First-principles data

ordered Hg₀.₅Zn₀.₅Se [P6₃mc]
functional: r²SCAN
length of lattice vector a: 4.164 angstrom
lattice parameter c: 13.84 angstrom
density: 6.775 g/cm^3
nearest-neighbor distance averaged over all atoms: 2.512 angstrom

ordered In₀.₇₅Al₀.₂₅As [R3m]
functional: r²SCAN
length of lattice vector a: 4.241 angstrom
lattice parameter c: 41.62 angstrom
density: 5.156 g/cm^3
nearest-neighbor distance averaged over all atoms: 2.568 angstrom

K2NiF4-type C2S
functional: HSE
length of lattice vector a: 3.569 angstrom
lattice parameter c: 11.65 angstrom
density: 3.855 g/cm^3
nearest-neighbor distance averaged over all atoms: 1.943 angstrom
expt.: a = 3.564, c = 11.66 Å (α_HP); Ca2SiO4 (form I, monoclinic, P21/c): density 3.27 g/cm³

magnesium sulphide [R3m]
functional: r²SCAN
length of lattice vector a: 4.019 angstrom
lattice parameter c: 29.19 angstrom
density: 2.063 g/cm^3
nearest-neighbor distance averaged over all atoms: 2.450 angstrom
average nearest-neighbor distance around S (CN = 4): 2.452 angstrom
expt.: MgS (NaCl type, Fm-3m): density 2.66 g/cm³